Computed values

[HSE06] berthierite (FeSb2S4): ε_inf = 9.58, refr. index = 3.09, refractive index anisotropy (Δn) = 0.570, sub-bandgap reflectance = 0.262, electronic polarisability = 27.7 Å³ per formula unit
[HSE06] MnInMoF6 (P-31c): ε_inf = 2.55, refr. index = 1.60, refractive index anisotropy (Δn) = 0.021, sub-bandgap reflectance = 0.053, electronic polarisability = 13.0 Å³ per formula unit
[r2SCAN] alpha-YSF (P4/nmm): ε_inf = 5.34, ionic dielectric constant = 10.2, refr. index = 2.31, refractive index anisotropy (Δn) = 0.294, sub-bandgap reflectance = 0.157, electronic polarisability = 6.87 Å³ per formula unit
[HSE06] KNaMnSi4O10 (P-1): ε_inf = 2.37, refr. index = 1.54, refractive index anisotropy (Δn) = 0.020, sub-bandgap reflectance = 0.045, electronic polarisability = 17.8 Å³ per formula unit [expt.: refractive index 1.54 (at 589 nm, least principal value)]
[r2SCAN] Hf3Ni4Bi2Sb2 (I-42m): ε_inf = 18.7, ionic dielectric constant = 3.69, refr. index = 4.32, refractive index anisotropy (Δn) = 0.000, sub-bandgap reflectance = 0.390, electronic polarisability = 46.0 Å³ per formula unit
[HSE06] FeTiWO6 (P4_2nm): ε_inf = 6.19, refr. index = 2.49, refractive index anisotropy (Δn) = 0.186, sub-bandgap reflectance = 0.182, electronic polarisability = 14.9 Å³ per formula unit
[r2SCAN] SrMg2(PO4)2 (P-3): ε_inf = 2.35, ionic dielectric constant = 4.64, refr. index = 1.53, refractive index anisotropy (Δn) = 0.003, sub-bandgap reflectance = 0.044, electronic polarisability = 13.8 Å³ per formula unit
[HSE06] LiSrCoF6 (P2_1/c): ε_inf = 2.25, refr. index = 1.50, refractive index anisotropy (Δn) = 0.023, sub-bandgap reflectance = 0.040, electronic polarisability = 8.20 Å³ per formula unit
[HSE06] Zn2(SeO3)F2 (Pnma): ε_inf = 3.05, refr. index = 1.75, refractive index anisotropy (Δn) = 0.114, sub-bandgap reflectance = 0.074, electronic polarisability = 9.31 Å³ per formula unit
[r2SCAN] MgTiIrGa (F-43m): ε_inf = 19.4, ionic dielectric constant = 16.2, refr. index = 4.40, refractive index anisotropy (Δn) = 0.000, sub-bandgap reflectance = 0.397, electronic polarisability = 12.2 Å³ per formula unit
[HSE06] La6UO12 (R-3): ε_inf = 3.98, refr. index = 2.00, refractive index anisotropy (Δn) = 0.055, sub-bandgap reflectance = 0.110, electronic polarisability = 37.7 Å³ per formula unit
[HSE06] Ca4Ru6O19 (I23): ε_inf = 7.46, refr. index = 2.73, refractive index anisotropy (Δn) = 0.000, sub-bandgap reflectance = 0.215, electronic polarisability = 60.9 Å³ per formula unit
[HSE06] AgH3C5O3S (P-1): ε_inf = 3.21, refr. index = 1.79, refractive index anisotropy (Δn) = 0.300, sub-bandgap reflectance = 0.080, electronic polarisability = 14.6 Å³ per formula unit
[r2SCAN] thortveitite-type Cd2As2O7 (remark: has imaginary modes): ε_inf = 3.42, refr. index = 1.85, refractive index anisotropy (Δn) = 0.047, sub-bandgap reflectance = 0.089, electronic polarisability = 16.1 Å³ per formula unit, highest longitudinal-optic (LO) polar mode frequency = 990 cm^-1
[HSE06] C12H24CaCl2N6O7 (C2): ε_inf = 2.49, refr. index = 1.58, refractive index anisotropy (Δn) = 0.110, sub-bandgap reflectance = 0.050, electronic polarisability = 39.1 Å³ per formula unit
[r2SCAN] BaSr2(AsO4)2 (R-3m) (remark: has imaginary modes): ε_inf = 3.21, refr. index = 1.79, refractive index anisotropy (Δn) = 0.011, sub-bandgap reflectance = 0.081, electronic polarisability = 19.0 Å³ per formula unit, highest longitudinal-optic (LO) polar mode frequency = 886 cm^-1
[r2SCAN and r2SCAN+rVV10] Ba4P2O (I4mm): ε_inf = 7.32, refr. index = 2.71, refractive index anisotropy (Δn) = 0.045, sub-bandgap reflectance = 0.212, electronic polarisability = 35.5 Å³ per formula unit, highest longitudinal-optic (LO) polar mode frequency = 324 cm^-1
[r2SCAN+U and HSE06] CsMnCl3·2H2O (Pcca): ε_inf = 2.62, ionic dielectric constant = 4.13, refr. index = 1.62, refractive index anisotropy (Δn) = 0.080, sub-bandgap reflectance = 0.056, electronic polarisability = 15.9 Å³ per formula unit
[r2SCAN+U and HSE06] BaNi(SeO4)2 (R-3): ε_inf = 3.10, ionic dielectric constant = 4.90, refr. index = 1.76, refractive index anisotropy (Δn) = 0.052, sub-bandgap reflectance = 0.076, electronic polarisability = 16.1 Å³ per formula unit
[HSE06] Mg2Ta2O7 (P-1): ε_inf = 3.51, refr. index = 1.87, refractive index anisotropy (Δn) = 0.144, sub-bandgap reflectance = 0.092, electronic polarisability = 15.0 Å³ per formula unit
[HSE06] LaBi3Ti3O12 (Pc): ε_inf = 5.53, refr. index = 2.35, refractive index anisotropy (Δn) = 0.065, sub-bandgap reflectance = 0.163, electronic polarisability = 35.0 Å³ per formula unit
[r2SCAN+U and HSE06] V2F7 (C2/c): ε_inf = 2.31, ionic dielectric constant = 4.79, refr. index = 1.52, refractive index anisotropy (Δn) = 0.027, sub-bandgap reflectance = 0.043, electronic polarisability = 9.36 Å³ per formula unit
[HSE06] Zn2P2S6 (C2/m): ε_inf = 5.71, refr. index = 2.39, refractive index anisotropy (Δn) = 0.504, sub-bandgap reflectance = 0.168, electronic polarisability = 28.9 Å³ per formula unit
[HSE06] MoOCl3 (P21/c): ε_inf = 3.39, refr. index = 1.84, refractive index anisotropy (Δn) = 0.172, sub-bandgap reflectance = 0.088, electronic polarisability = 12.1 Å³ per formula unit